Within r²SCAN+rVV10, a polar o-phase (Pca21) HfO2 (101) film with 8 layers of metal ions and vacuum on both sides (polar axis c, 1×2 cell, with 3 × (OH⁻ added on the positive face and H⁺ added on the negative face) per 73 Å² cell) (remark: not checked against measurements) is found to have an average M–(μ_2-OH) bond length at the P− surface of 2.19 Å and an average Bader charge of OH coordinated to 2 cations on the negatively polarized surface of -0.70 e.
a free-standing (001) film of 6 cation layers cut from monoclinic (P21/c) ZrO2 (with 1 NH3 taken up on each face per 27 Å² cell) was studied in r²SCAN+rVV10 (remark: not checked against measurements), where its average M–OH bond length for surface OH coordinated to 2 cations equals 2.18 Å and its average q_Bader of surface OH bound to 2 cations equals -0.72 e.
a polar o-phase (Pca21) Hf0.5Zr0.5O2 (111) film with 5 layers of metal ions and vacuum on both sides (polar axis c, Hf and Zr in alternate planes, with 2 H2O taken up on each face and 1 × (H⁺ taken off on the positive face and H⁺ added on the negative face) per 45 Å² cell) was studied in r²SCAN+rVV10 (remark: not checked against measurements), where its average M–(μ_2-OH) bond length at the P− surface equals 2.14 Å, its average Bader charge of OH coordinated to 2 cations on the negatively polarized surface equals -0.69 e, its average M–(μ_3-OH) bond length at the P− surface equals 2.27 Å and its average Bader charge of OH coordinated to 3 cations on the negatively polarized surface equals -0.69 e.